Calculated properties

| Compound | Space group | Method | Result |
|---|---|---|---|
| monoclinic Sr₃Co₂Ga₃ | C2/m | r2SCAN | avg. Bader charge (Sr) 1.30 e; avg. Bader charge (Co) -0.60 e; avg. Bader charge (Ga) -0.90 e |
| Ti2Rh3Ir3 | Pmmm | r2SCAN | C44 211 GPa; C55 211 GPa; C66 215 GPa |
| monoclinic double perovskite Sr₂HoSbO₆ | - | r2SCAN | bulk modulus B_0 149 GPa |
| Ti2MoNi | P4/mmm | r2SCAN | average volume per atom 14.6 A^3/atom |
| monoclinic C₈H₁₄N₂O₉ | P2₁ | r²SCAN+rVV10 | mean Bader atomic volume of carbon 5.6 Å³; mean Bader atomic volume of hydrogen 3.5 Å³; mean Bader atomic volume of oxygen 16.0 Å³; mean Bader atomic volume of nitrogen 14.5 Å³ |
| monoclinic Sr₂PuVO₆ | P2₁/c | r²SCAN+U | avg. Bader charge (Sr) 1.62 e; avg. Bader charge (Pu) 2.35 e; avg. Bader charge (V) 2.22 e; avg. Bader charge (O) -1.30 e |
| tetragonal LaAu₂GaSi | P4/nmm | r2SCAN | calculated band gap 0.00 eV |
| orthorhombic Cs₂VI₅ | Fmm2 | r²SCAN+U+rVV10 | average volume per atom 47.0 A^3/atom |
| triclinic gadolinium pyrogermanate (Gd₂Ge₂O₇) | P1̄ | r2SCAN | effective density of states in the valence band at 300 K 2.9e+20 per cm³; splitting between the top valence band and the next same-spin band 0.05 eV; absolute VBM↑–VBM↓ separation 0.04 eV |
| monoclinic C₆H₂Cl₃OTl | C2/c | r²SCAN+rVV10 | number of 2p electrons per carbon atom in filled states 2.6; band center ε_2p − E_VBM of occupied C states -5.50 eV; number of 2p electrons per oxygen atom in filled states 4.7; band center ε_2p − E_VBM of occupied O states -3.83 eV; number of 3p electrons per chlorine atom in filled states 5.0; band center ε_3p − E_VBM of occupied Cl states -3.96 eV |
| monoclinic CaZnIrO₅ | C2/c | r2SCAN | mass density 6.36 g/cc |
| orthorhombic La₂PdAu₃ | Pmm2 | r2SCAN | g(E_F) 0.63 per eV per atom |
| rhombohedral (NH₄)₄Rh(NO₃)Cl₆ | R32 | r²SCAN+rVV10 | energy separation between the two highest valence bands 0.00 eV |
| SrMg2Pd3 | P6/mmm | r2SCAN | V_zz(Sr) 1.40 ×10²¹ V/m²; electric field gradient asymmetry η at the strontium nucleus 0.00; Sr NQCC (absolute value) 10.3 MHz; highest ν_NQR(Sr) 1.72 MHz; V_zz(Mg) -2.06 ×10²¹ V/m²; electric field gradient asymmetry η at the magnesium nucleus 0.00 |
| W3Mo4 | I4/mmm | r2SCAN | number of 5d electrons per tungsten atom in filled states 4.8; band center ε_5d − E_F of occupied W states -3.16 eV; number of 4d electrons per molybdenum atom in filled states 5.2; band center ε_4d − E_F of occupied Mo states -3.04 eV |
| monoclinic RbBi₂F₈ | C2/m | r2SCAN | luminous transmittance T_lum for a 10 nm thin film 93 %; energy width ΔE of the hyperbolic window 0.37 eV; interband ε_2 averaged over 800–2500 nm 0.67 |